the I4̄2m Ag₂BaGeS₄(001)/P2₁/c ZrO₂(111̄) interface was studied in r2SCAN+rVV10, where its interfacial work of separation equals 0.53 J m-2, its minimum atom–atom distance between film and substrate equals 2.34 Å and its interfacial dipole equals 0.04 eV.

Within r2SCAN with HSE06 band edges, a Ni₂Ga₃ contact on diamond(100) (remark: this method failed its lab check) is found to have a ΦBn of 4.73 eV and a ΦBp of 0.57 eV.

Within r2SCAN+rVV10, the Cmcm ScSi(010)/C2/m Ga₂O₃(100) interface is found to have a minimum atom–atom distance between film and substrate of 2.15 Å and an interfacial dipole of -1.26 eV.

Within r2SCAN with HSE06 band edges, a HfPt₃ contact on Si(100) (remark: this method failed its lab check) is found to have a ΦBn of 0.60 eV and a ΦBp of 0.52 eV.

the P4₂/mnm MoO₂(100)/Aea2 Si₂CN₄(100) interface was studied in r2SCAN+rVV10 (remark: this method failed a lab check: work of separation), where its interfacial work of separation equals 1.52 J m-2.

Within r²SCAN, Sn in place of Ge or Si at the interface of Si0.5Ge0.5 on Si(110) (0.6×10¹⁴ per cm²) (remark: the alloy is an ordered stand-in) is found to have an interfacial segregation energy (Si bulk reference) of -0.01 eV, a ΔE_seg (Si₀.₅Ge₀.₅ bulk → interface) of -0.02 eV and a change in the band discontinuities (Si₀.₅Ge₀.₅ minus silicon) of 0.00 eV.

Within dielectric-dependent PBE0, monolayer WS₂ with an a-Sn₀.₆Nb₀.₄O₂.₂ overlayer (remark: a learned potential made the glass; this method failed its lab check) is found to have a calculated band gap of the dielectric of 4.324 eV.

an Ag(111) coating on MgSiN₂(100) was studied in r2SCAN+rVV10 with HSE06 band edges, where its ΦBn equals 3.47 eV.